Computed values

At the RPBE//rev-vdW-DF2 level, the reaction Ru(cyclo[CH2CHCHCHCHCH])(CO)3* → Ru(CO)3* + cyclo[CH2CHCHCHCHCH]* on Ru/Si-terminated CsCl-type RuSi(110) (remark: this method puts whole depositions too far uphill) shows a reaction energy at infinite separation of the adsorbed species of -0.93 eV. According to r2SCAN-D4//ωB97X-D3(BJ), the gas-phase dissociative ionization e⁻ + AlMe(AsH3) → Al(AsH3)⁺ + CH3 + 2 e⁻ (remark: not checked against measurements) has a thermodynamic threshold (T = 0 K) of 8.23 eV. According to r2SCAN with HSE06 band edges, Fe$_{i}$ in As1 Ga1 (remark: a lower state may be missing) has a lowest charge state that is stable of 0.00 e. According to PBEsol ΔSCF on HSE06 geometries, an O atom (bonded to 2 Si at 1.62 to 1.64 Å with an angle of 132°; 4.3 Å from the defect's centre; 5.4 Å into the amorphous SiO2 from the interface) at an O vacancy (charge +2; 4.0 Å into the amorphous SiO2 from the interface) in a stack of SiO$_2$ on (11-20) 4H-SiC (remark: atoms' shifts narrowly missed their lab check; one small model of the interface) has a final-state (screening) contribution to the O 1s binding energy shift relative to the same atom in the defect-free structure of -0.05 eV. At the transition-state theory on optB88-vdW//r2SCAN+rVV10 level, HfCl4 adsorbed on a full inhibitor layer of diethyl disulfide (bound by Et2S2 → 2 C2H5S*; 2.5 per nm²) on clean Ru(0001) (slab cell with a surface area of 1.57 nm²) (remark: not checked against measurements; it binds more strongly between the inhibitors; rates may be too high at low temperature; the inhibitors move aside, over an unknown barrier; with estimated vibrations) shows an Arrhenius activation energy for molecular desorption (250 °C) of 0.57 eV, a common logarithm of k$_{des}$ in s⁻¹ for the molecularly adsorbed species leaving intact at 150 °C of 10.7, a common logarithm of k$_{des}$ in s⁻¹ for the molecularly adsorbed species leaving intact at 250 °C of 12.1 and a common logarithm of k$_{des}$ in s⁻¹ for the molecularly adsorbed species leaving intact at 350 °C of 12.9. At the optB88-vdW on rev-vdW-DF2 geometries level, an ordered monolayer of the silanetriol C11H24O3Si (O-H* + R-Si(OH)3 → O-Si(OH)2R* + H2O, R = undec-10-enyl) on hydroxylated (0001) surface of α-quartz SiO$_2$ (geminal silanols, 9.7 OH/nm²) (3.25 molecules/nm², 2 per cell) (remark: this kind of calculation missed its lab check; such changes were mostly too negative; the silanes aren't cross-linked; includes a rearrangement of the surface) shows a ΔWF upon coating (vacuum-level offset, band bending not included) of -0.56 eV. According to r2SCAN+rVV10, one CO2 molecule in organosilicate glass (SiCOH) with CH2 as a quarter of its bridges (modelled as Si32C16O48H32) (at one cell's lowest site, centred 2.7 Å from the nearest atom of the undisturbed glass, closest contact O to H 2.53 Å, at rest) (remark: the glass is a bond-switching model) has a net Bader charge on the molecule of -0.01 e, a bond length (maximum over the molecule's bonds) of 1.170 angstrom, a maximum atomic displacement of the glass of 0.16 angstrom and a glass strain energy of 0.01 eV. At the ωB97M-V//ωB97X-D3(BJ) level, the gas-phase dissociation Ta(NtBu)H3 → TaH3 + NtBu (remark: not checked against measurements) shows a 0 K bond dissociation energy of 6.51 eV. At the r²SCAN level, an O atom (bonded to 2 In and 2 Ga; 3.17 Å from the defect) at an O vacancy holding two H (charge +2; as one H on metal and a hydroxyl; the missing O was bonded to 2 In and 1 Zn; nearest metals In at 1.9 Å, Zn at 2.3 Å, In at 2.6 Å, Ga at 2.9 Å and Ga at 3.3 Å) in In-Ga-Zn oxide (amorphous, 3:2:1 metal atomic ratio) (remark: not checked against measurements; a learned potential made the glass; without the cell's charged background, about 0.2 eV higher per unit of positive charge; with the core hole its sign may differ) shows an initial-state contribution to the O 1s binding energy shift from the average over O atoms in the defect-free film of 0.55 eV and a ΔE$_B$(O 1s, initial state) with respect to the same site in the defect-free cell of 0.20 eV. According to PBEsol+SOC + Boltzmann transport, Ru adatom on fcc Ir(100), one per surface cell (in-plane cell area 118 Å²) (remark: the same calculation in r2SCAN missed its lab check) has a diffusivity of surface scattering, 1 - p (0 if perfectly specular) of 0.553, a resistivity increase due to surface scattering times film thickness, per surface, for thick films of 4.25 μΩ cm nm, an effective diffuse-scattering area per defect of 33.6 Å² and a Δ(ρt) relative to the clean surface, per defect per nm² of 2.58 μΩ cm nm. According to RPBE + Boltzmann transport with electron-phonon scattering, Ba1 Cu2 Ga1 (#166) (remark: the same calculation in r2SCAN missed its lab check) has an a-axis phonon-limited resistivity at 295 K of 19.5 μΩ cm, a ρ$_c$(295 K), phonon-limited of 144 μΩ cm, a phonon-limited electrical resistivity at 295 K from the direction-averaged conductivity of 27.5 μΩ cm and a phonon-limited electron mean free path at 295 K, calculated as ρλ divided by the phonon-limited resistivity of 4.80 nm. According to optB86b-vdW on r2SCAN geometries, Cu$_{Ni}$ in Ni1 Si1 (#62) (remark: not checked against measurements) has a solution energy of Cu relative to bulk Cu and bulk Ni of 1.34 eV. According to harmonic transition-state theory on rev-vdW-DF2, the Langmuir–Hinshelwood step CH* + O* → C* + OH* on Pt(111) (remark: this method missed its lab check on barriers) has a 200 °C forward rate constant per site at unit coverages, log10(k/s⁻¹) of -6.5, a 300 °C forward rate constant per site at unit coverages, log10(k/s⁻¹) of -3.0, a 400 °C forward rate constant per site at unit coverages, log10(k/s⁻¹) of -0.6 and a log10 of the site-normalized backward rate constant in s⁻¹ at unit coverages, 300 °C of 0.9. According to HSE06 ΔSCF on r2SCAN geometries, a Ga atom (with a share of the trapped electrons; neighbours O at 1.88, 1.92 and 1.93 Å; nearest metal Zn at 2.35 Å; 3.33 Å from the defect) at interstitial H (charge -1; as a hydroxyl; nearest metals Ga at 2.4 Å, Zn at 2.4 Å, Ga at 2.7 Å, Ga at 2.9 Å and Ga at 2.9 Å) in gallium zinc oxide (amorphous, 2 Ga per 1 Zn) (remark: not checked against measurements; a learned potential made the glass; metals trap two of the electrons, and in HSE06 such forms are almost never as stable as charge +1; includes a lasting rearrangement of the glass; without the cell's charged background, about 0.2 eV higher per unit of positive charge) has an E$_B$(Ga 2p) − ⟨E$_B$(Ga 2p, defect-free film)⟩ of -0.84 eV. According to DD-r2SCAN, interstitial N in β-Si3N4 (P63/m) (net spin 1 μB at charge +2 and 0 μB at charge +1) has an E(2+/1+) - E$_{VBM}$ of 0.79 eV and an E$_{CBM}$ - E(2+/1+) of 6.16 eV. According to LAK + Landauer transport, the Σ9 (221) symmetric tilt grain boundary about the [1-10] axis in CsCl-type NiAl with Cl in place of Al (areal solute density 1.35 atoms/nm²) (remark: the same calculation in r2SCAN missed its lab check on pure metals' clean boundaries; a lower structure may exist; may not be converged) has a segregation-induced change in GB specific resistance of 0.020 fΩ m², a specific resistance of 1.20 fΩ m², an average probability of electron reflection of 56.0 % and a Landauer conductance per unit area of 0.4654 ×10¹⁵ S/m². According to GGA-PBEsol, the (11-24)[1-100] symmetric tilt grain boundary in hcp Ti (remark: not checked against measurements; the work of separation may be too high; may not be converged; may depend on the cell's size; the boundary is a wide layer) has a W$_{sep}$ (work of separation) of 4.15 J m⁻². At the RPBE level, a Ga dangling bond back-bonded to three N atoms near the interface of SiO$_2$ on the polar faces of GaN (0.7 Å into the GaN from interface 1, the Ga face, (0001), of GaN against SiO2, total charge 0, reaction: Ga-H + H′2 → Ga-H′ + HH′) (remark: one path at one site in one model; an end point may not be fully relaxed; not checked against measurements) shows an E(initial) w.r.t. isolated passivated site (q = 0) + gas-phase H$_2$ of 0.85 eV. At the ωB97M-V//ωB97X-D3(BJ) level, the gas-phase ion-pair formation e⁻ + Se(iPr)Cl → SeCl⁻ + iPr⁺ + e⁻ (remark: not checked against measurements) shows a thermodynamic threshold (T = 0 K) of 7.37 eV. According to ωB97M-V//ωB97X-D3(BJ), the gas-phase dissociation IrCp(CO)(PH3)⁺ → IrCp(CO)⁺ + PH3 (remark: not checked against measurements) has a D(0 K) of 2.66 eV. According to r²SCAN, heavily doped SiGe (F-43m) with 3.12% substitution of Si by In ([In] = 7.3×10²⁰ cm⁻³) (long-range-ordered alloy, regularly spaced neutral dopants, constrained to the pristine r2SCAN cell, no SO coupling) (remark: not checked against measurements) has a ratio of free-hole concentration to dopant concentration of 1. According to r2SCAN ΔSCF on r2SCAN+rVV10 geometries, a Zr atom (bonded to 4 N) of gaseous tetrakis(diethylamido)zirconium (Zr(NEt2)4) (isolated molecular species) (remark: its lab check passed, but lacked some of these elements; its calibration, in a metal, may not carry over; less sure for a transition metal in a compound) has a binding energy E$_b$ of the zirconium 3d5/2 level with respect to the vacuum level on a scale anchored to one measured peak of 185.09 eV. At the r²SCAN level, N_O in amorphous In-Ga oxide (In:Ga = 1:2) (on a threefold-coordinated O site with Ga neighbors at 1.86, 1.87 and 2.06 Å in the pristine host) (remark: a learned potential made the glass; not checked against measurements, and a related check on crystals missed; the RPA puts such levels lower in energy; one site in one model) shows an E$_{CBM}$ - E(1+/1-) of 0.92 eV. At the HSE06 on r2SCAN geometries level, an In atom (neighbours O at 2.04, 2.07, 2.11, 2.15 and 2.20 Å; nearest metal Ga at 3.19 Å; 4.93 Å from the defect) at an O vacancy holding one H (charge 0; as H on metal; the missing O was bonded to 2 Ga and 1 Zn; nearest metals Zn at 1.8 Å, Ga at 1.9 Å, Ga at 1.9 Å, Zn at 3.2 Å and In at 3.3 Å) in glassy InGaZnO$_4$ (remark: not checked against measurements; a learned potential made the glass; it may ionize in a larger cell; this method's Ga and In couplings were 30 to 70% too small in two measured radicals; the isotropic part lacks core polarization; this form is never the stable one in HSE06) shows an isotropic ¹¹⁵In HFCC of 84.0 MHz, a smallest-magnitude principal value of the ¹¹⁵In hyperfine tensor of 82.0 MHz, a principal value of A(¹¹⁵In) with the second-largest magnitude of 82.0 MHz and a strongest principal hyperfine coupling to the indium-115 nucleus of 89.0 MHz. According to r2SCAN+rVV10 on r2SCAN geometries, an extra Ca atom in amorphous SiO2 of ordinary density, built by bond switching (Fermi level at mid-gap) (remark: not checked against measurements; the glass is a bond-switching model) has a ground-state charge state of 2 e. According to a collision-limit estimate on CCSD(T)//PBE0-D3(BJ), the gas-phase reaction ZnH(OiPr) → ZnH + OiPr (remark: not checked against measurements) has an upper-limit estimate of log10(k$_∞$ / s⁻¹) at T = 200 °C of -25.7, an upper-limit estimate of log10(k$_∞$ / s⁻¹) at T = 300 °C of -18.1 and an upper-limit estimate of log10(k$_∞$ / s⁻¹) at T = 400 °C of -12.7. At the rev-vdW-DF2 level, the reaction Rh(Me-amd)(CO)2* → Rh(CO)2* + Me-amd* on Si-terminated MnP-type RhSi(011) (axes b < a < c) (Me-amd: N,N'-dimethylacetamidinate) (remark: this method puts whole depositions too far uphill) shows a reaction energy at infinite separation of the adsorbed species of -0.69 eV. According to PBEsol ΔSCF on r2SCAN geometries, Si$_{Hf}$–Ga$_{Hf}$ in ordered Hf$_{0.5}$Zr$_{0.5}$O$_2$ (#7) (polar orthorhombic phase, Hf and Zr in alternate (001) planes, charge -1, atom: Si with 4 O at 1.64 to 1.69 Å, part of the defect) (remark: such values missed their lab check; the frozen core may make Si's shifts 10 to 20% too large) has a Si 2p core-level binding energy shift relative to substitutional Si on the Hf site in charge state 0 of -0.37 eV. According to r2SCAN + defect scattering theory, Pt$_{Ru}$ in Al1 Ru1 (#221) (remark: not checked against measurements) has a dρ_0/dc (c → 0) of 1.32 μΩ cm per at.%. At the HSE06 on r2SCAN+rVV10 geometries level, NaCl-type GaN with Sb substituting 4.17% of the cations (stress-free, Ga$_{46}$Sb$_2$N$_{48}$ SQS supercell, one configuration) (remark: this method missed its lab check; an electronic state is unsure; a structure has almost no gap, so the k-mesh may be too coarse) shows a theoretical band gap (counting any defect levels) of 0.00 eV. At the ωB97M-V//ωB97X-D3(BJ) level, the reactant complex of the gas-phase reaction Si(CH3)3(N(CH3)2) + SiH3OH → Si(CH3)3(OSiH3) + HN(CH3)2 (singlet; second reactant: a molecular model of a lone silanol, in its smallest model; surface modeled: silica) (remark: not checked against measurements) shows a H − H(separated reactants) at 298 K of -36.1 kJ/mol. According to r²SCAN, I at a vacancy trap on the Cu sublattice of Al2 Cu1 (#140) (I coordinated by 3 Cu and 10 Al, one Al displaced from its lattice site onto the Cu sublattice) has a QTAIM atomic charge q(I) of -0.76 e and an iodine atomic volume V from Bader partitioning of 26.2 Å3.